DFT results

Calculations on the Ti_Hf-Fᵢ associate in m-hafnium oxide (charge -2, spin 1/2, about C1 symmetry, nucleus: O with 1 Ti at 1.97 Å and 2 Hf at 2.05 to 2.08 Å, 1.97 Å from the atom with the most spin) with hybrid DFT (HSE06) yield a l = 1 component of the spin population in the atom's PAW sphere of -0.010 electrons.

Calculations on the reaction SiCl4* → SiCl3* + Cl* on Si-terminated PtSi(011) (axes b < a < c) precovered with 3.8 CH2CHCH2 per nm² (surface cell area 1.58 nm²) with r²SCAN+rVV10//rev-vdW-DF2 (remark: the same calculation in rev-vdW-DF2 missed its lab check on clean surfaces' barriers; the barrier may be too high, as the path starts above the reactants' lowest state; the barrier may be too low, as DFT didn't follow the whole path) yield a reaction barrier measured from the adsorbed reactant of 1.56 eV and an apparent activation energy relative to the gas-phase reactant of 1.03 eV.